Computed values

Formula; System; Method; Remark; Result
N(CH3)2* release from Mo((CH3)3CN)2(N(CH3)2)2* to form Mo((CH3)3CN)2(N(CH3)2)* on Mo(321) bearing a coadsorbed B layer of 16.2 atoms per nm²; simulation cell of 1.67 nm² in the surface plane; harmonic transition-state theory on rev-vdW-DF2; "this method missed its lab check on clean surfaces' barriers; an adsorbed state may be short-lived; may be too fast, as any rise to the separated fragments isn't counted"; "log10 of the forward rate constant in s⁻¹ at 200 °C 11.2; log10 of the forward rate constant in s⁻¹ at 300 °C 11.6; log10 of the forward rate constant in s⁻¹ at 400 °C 11.8"
reaction Rh(EtCp)(chd)* → Rh(cyclo[CH2CHCHCHCHCH])(EtCp)* + H* on Rh(100); chd: 1,3-cyclohexadiene; harmonic transition-state theory on optB88-vdW//rev-vdW-DF2; "the same calculation in rev-vdW-DF2 missed its lab check on barriers; a lower path, on which other bonds change too, may exist"; "log10 of the forward rate constant in s⁻¹ at 200 °C 2.2; log10 of the forward rate constant in s⁻¹ at 300 °C 4.0; log10 of the forward rate constant in s⁻¹ at 400 °C 5.3; log10 of the reactive sticking coefficient at 300 °C 0.0"
transfer of one hydrogen atom from CH3CH(CH3)OH* to the surface, leaving CH3CH(CH2)OH*, on Ir(111) initially covered with 1.9 EtCp groups/nm²; simulation cell of 1.61 nm² in the surface plane; harmonic transition-state theory on rev-vdW-DF2; "this method missed its lab check on clean surfaces' barriers; may be too fast, as any rise to the separated fragments isn't counted"; "log10 of the forward rate constant in s⁻¹ at 200 °C 4.2; log10 of the forward rate constant in s⁻¹ at 300 °C 5.5; log10 of the forward rate constant in s⁻¹ at 400 °C 6.5"
β-hydrogen elimination Ru(C2H5)Cp(CO)2* → Ru(C2H4)Cp(CO)2* + H* over Ru(0001) precovered with 7.5 NH per nm²; simulation cell of 1.59 nm² in the surface plane; harmonic transition-state theory on RPBE//rev-vdW-DF2; "the layer has a lower arrangement that the search missed; may be too fast, as any rise to the separated fragments isn't counted; the reactant is unbound in this method, so this means little"; "log10 of the forward rate constant in s⁻¹ at 200 °C -2.6; log10 of the forward rate constant in s⁻¹ at 300 °C -0.1; log10 of the forward rate constant in s⁻¹ at 400 °C 1.7"